Formula & Space group & Case & Method & Result \\
\hline
LaRu3SiSb & P-6m2 & (11-20) surface, 11.5 Å film & GGA-PBEsol & surface energy σ 1.6 J/m^2 \\
BeCoNiGe(110) surface & No. 216 & film thickness 3.9 Å & GGA-PBE & N(E) within ~0.2 eV of E$_{F}$ 0.591 states/eV per atom; maximum spin magnetic moment on a single atom 0.002 μB \\
InGa$_{2}$Al$_{2}$Sb$_{5}$ & No. 8 & - & GGA-PBE & lattice constant a 7.724 Å; unit cell dimension b 4.460 Å; c lattice constant 18.39 Å \\
In$_{6}$GaSb$_{7}$ & No. 160 & neutral indium antisite on the antimony site (InSb) (site 5 of 7), 42 atoms/cell & GGA-PBE & N(E) within ~0.4 eV of E$_{F}$ 0.158 states/eV per atom \\